Q: What does r2SCAN+rVV10 give for the band of the wag of BH2 bonded to Ge (one mode per cell) at the reacting site after the step BH3(g) → BH2* + H* (at neighbouring atoms of two dimers in one row (bare Si and bare Ge)) on clean 2×1-reconstructed Si(001) surface (simulation cell of 2.4 nm²) (remark: the product may have lower forms)?
A: The harmonic vibrational frequency is 867 1/cm and the harmonic frequency ω of the deuterated analog (D for H) is 682 1/cm.

Task: estimate the r2SCAN meta-GGA result for a B_As center in zinc-blende gallium(III) arsenide (F-43m) (charge 0, C3v symmetry, local vibrational mode: the highest of 2, 2-fold degenerate).
Answer: harmonic frequency 613 1/cm, harmonic frequency calculated in the 64-atom host supercell with one k-point 619 1/cm and harmonic vibrational frequency with the defect's ¹¹B replaced by ¹⁰B 640 1/cm

Q: What does r2SCAN meta-GGA give for a H_i center in cubic aluminium arsenide (charge -1, C2v symmetry, local vibrational mode: the 3rd highest of 4, a bend or wag of H across its bonds to Al and Al) (remark: the cell may be too small)?
A: The harmonic frequency is 801 1/cm, the harmonic frequency calculated in the 64-atom host supercell with one k-point is 815 1/cm and the harmonic frequency with the defect's H replaced by D is 572 1/cm.

Task: estimate the rev-vdW-DF2 result for the band of the bend of OH bonded to two Hf (the higher in wavenumber of 2 such; one mode per cell) at the reacting site after the step Hf-O-H* + HfCl4 → Hf-O-HfCl3* + HCl (earlier: HfCl4 binds at O-H and loses Cl as HCl, then H2O replaces the grafted group's Cl with OH, releasing HCl (three times)) on hydroxylated α-cristobalite SiO2(101) (single silanols, 4.9 OH/nm²) (simulation cell of 1.6 nm²) (remark: such values missed their lab check in r2SCAN+rVV10; the product may have lower forms).
Answer: harmonic vibrational frequency 776 1/cm

Task: estimate the RPBE at r2SCAN's lattice result for H_i-O_C in 4H-carborundum (P63mc) (4H polytype, charge +1, C1 symmetry, local vibrational mode: the 3rd highest of 4, a bend or wag of H across its bonds to Si and Si) (remark: the structure may be metastable in r2SCAN; may lie within the host's longitudinal optical band).
Answer: harmonic frequency 1004 1/cm

Task: estimate the GGA-PBEsol result for the band of the skeletal bend at N bonded to two C and Si (mixed with the skeletal bend at Si bonded to C and three N; one mode per cell) at the reacting site after the step N-H* + SiMe2(NMe2)2 → N-SiMe(NMe2)2* + CH4 on β-Si3N4(0001) with 6.0 NH2 and 6.0 NH per nm² (1.5 nm² cell) (remark: such values missed their lab check in r2SCAN+rVV10; the product may have lower forms).
Answer: harmonic vibrational frequency 330 1/cm

Q: What does GGA-PBEsol give for the band of the Mo-Cl stretch of Cl bonded to Mo (mixed with the skeletal bend at Mo bonded to Cl and three O; one mode per cell) at the reacting site after the step O-H* + MoO2Cl2 → O-MoO2Cl* + HCl on (2×1)-reconstructed Ge(100) surface with each dimer capped by one OH and one H and all OH on the same side of the row (simulation cell of 1.3 nm²) (remark: the product may have lower forms)?
A: The harmonic vibrational frequency is 404 1/cm.

Task: estimate the RPBE at r2SCAN's lattice result for N_O-In_Hf in m-hafnium dioxide (charge +4, at a 3-fold site of O, C1 symmetry, local vibrational mode: the highest of 3, mainly a stretch of O-N) (remark: its lab check passed, but had no case like this; the structure may be metastable in r2SCAN).
Answer: harmonic frequency 1287 1/cm

Q: What does r2SCAN+rVV10 give for the band of the O-H stretch of weakly hydrogen-bonded OH bonded to two Al (3 modes per cell) at the reacting site after the step O-H* + HfCl4 → O-HfCl3* + HCl on hydroxylated (0001) surface of α-Al2O3 at a bridging OH coverage of 15.3 nm⁻² (simulation cell of 1.4 nm²) (remark: such values missed their lab check in r2SCAN+rVV10; the product may have lower forms)?
A: The intensity-weighted band center in the harmonic approximation is 3723 1/cm and the harmonic frequency ω of the deuterated analog (D for H) is 2711 1/cm.

Task: estimate the rev-vdW-DF2 result for the band of the Ge-H stretch of GeH bonded to Ge and two Si (one mode per cell) at the reacting site before the step Si-H* + HfCl4 → Si-HfCl3* + HCl on Si0.5Ge0.5(100)-(2×1) at 1 ML H coverage (one H on each dimer atom) (simulation cell of 1.2 nm²) (remark: one random arrangement of the alloy).
Answer: harmonic vibrational frequency 1976 1/cm

Q: What does rev-vdW-DF2 give for the band of the O-H stretch of weakly hydrogen-bonded OH bonded to two Zr (one mode per cell) at the reacting site after the step O-H* + HfCl4 → O-HfCl3* + HCl on hydroxylated monoclinic ZrO2(-111), with 4.5 bridging OH per nm² (1.3 nm² cell) (remark: such values missed their lab check in r2SCAN+rVV10; the product may have lower forms)?
A: The harmonic vibrational frequency is 3525 1/cm.

Q: What does r2SCAN meta-GGA give for H_i-V_N in wurtzite aluminium nitride (charge 0, Cs symmetry, local vibrational mode: the 3rd highest of 3, a bend or wag of H across its bonds to Al and Al)?
A: The harmonic frequency is 1065 1/cm.

Q: What does ωB97X-D3(BJ) give for gaseous RhHCl (name: chlorohydridorhodium)?
A: The ω_harm (mode 1 of 3, numbered by increasing wavenumber) is 398 1/cm, the ω_harm (mode 2 of 3, numbered by increasing wavenumber) is 552 1/cm and the ω_harm (mode 3 of 3, numbered by increasing wavenumber) is 2286 1/cm.

Q: What does RPBE give for H_i-H_i in 2H-molybdenum(IV) sulfide (2H polytype, at the measured lattice, charge 0, Ci symmetry, local vibrational mode: the 3rd highest of 4, mainly a rattling of the whole H2 molecule)?
A: The harmonic frequency is 633 1/cm.

Task: estimate the PBEsol at r2SCAN's lattice result for a N_i center in c-boron nitride (charge -1, D2d symmetry, local vibrational mode: the 2nd highest of 2, degenerate).
Answer: harmonic frequency 1495 1/cm